Calculations on PdPt2NiSi4 [Pm] (fixed CoPt2NiSi4 cell) with DFT-PBEsol yield a theoretical bandgap of 0.00 eV.
With PBE+D3(BJ), we obtain for HgMg2SeTe2 [P3m1] (+2.4% biaxial strain in (0001), no Poisson relaxation) (remark: without LO-TO splitting) a maximum zone-center phonon frequency (no LO-TO splitting) of 284 cm⁻¹.